Calculations on the gas-phase dissociative electron attachment e⁻ + NbO(OMe)3 → NbO(OMe)2 + OCH3⁻ with B2GP-PLYP-D3(BJ)//ωB97X-D3(BJ) (remark: not checked against measurements) yield an E_th (thermochemical, 0 K) of 3.19 eV.
With PBE0-D3(BJ)//ωB97X-D3(BJ), we obtain for dissociative electron attachment to gas-phase NiOBr yielding O⁻ and NiBr (remark: not checked against measurements) an E_th (thermochemical, 0 K) of 2.02 eV.
Calculations on F-atom loss on electron ionization of gaseous GeF(OH)2 (products: Ge(OH)2⁺ + F + 2 e⁻) with r²SCAN-D4//ωB97X-D3(BJ) (remark: not checked against measurements) yield an E_th (thermochemical, 0 K) of 12.81 eV.
Calculations on the gas-phase dissociative ionization e⁻ + GaMeI → GaMe⁺ + I + 2 e⁻ with r²SCAN-D4//ωB97X-D3(BJ) (remark: not checked against measurements) yield an E_th (thermochemical, 0 K) of 9.69 eV.
Calculations on the gas-phase ion-pair formation e⁻ + W(iPr)F5 → W(iPr)F4⁺ + F⁻ + e⁻ with B2GP-PLYP-D3(BJ)//ωB97X-D3(BJ) (remark: not checked against measurements) yield an E_th (thermochemical, 0 K) of 8.90 eV.
With CCSD(T)//ωB97X-D3(BJ), we obtain for the NbH2⁻ + O dissociation channel of electron attachment to an isolated Nb(O)H2 molecule (remark: not checked against measurements; some of this molecule's thresholds have a large triples correction) an E_th (thermochemical, 0 K) of 6.96 eV.
Calculations on F-atom loss on electron ionization of gaseous NbFCl4 (products: NbCl4⁺ + F + 2 e⁻) with ωB97M-V//ωB97X-D3(BJ) (remark: not checked against measurements) yield an E_th (thermochemical, 0 K) of 12.34 eV.
Calculations on the gas-phase dissociative ionization e⁻ + TiCp(OMe) → TiCp + OCH3⁺ (rearranged) + 2 e⁻ with ωB97M-V//ωB97X-D3(BJ) (remark: not checked against measurements; a ground state's spin is unsure) yield an E_th (thermochemical, 0 K) of 12.16 eV.
Calculations on dissociative ionization of gaseous Ru(NH2)2 by electron impact to give Ru(NH2) + NH2⁺ + 2 e⁻ with r²SCAN-D4//ωB97X-D3(BJ) (remark: not checked against measurements; a ground state's spin is unsure) yield an E_th (thermochemical, 0 K) of 14.29 eV.
With PBE0-D3(BJ)//ωB97X-D3(BJ), we obtain for the gas-phase dissociative electron attachment e⁻ + TiCpMe2 → TiCpMe + CH3⁻ (remark: not checked against measurements) an E_th (thermochemical, 0 K) of 2.50 eV.
Calculations on Br-atom loss on electron ionization of gaseous HfClBr3 (products: HfClBr2⁺ + Br + 2 e⁻) with CCSD(T)//ωB97X-D3(BJ) (remark: not checked against measurements) yield an E_th (thermochemical, 0 K) of 12.17 eV.
Calculations on the gas-phase ion-pair formation e⁻ + La(vinyl)Cl2 → LaCl2⁺ + C2H3⁻ + e⁻ with B2GP-PLYP-D3(BJ)//ωB97X-D3(BJ) (remark: not checked against measurements) yield an E_th (thermochemical, 0 K) of 8.76 eV.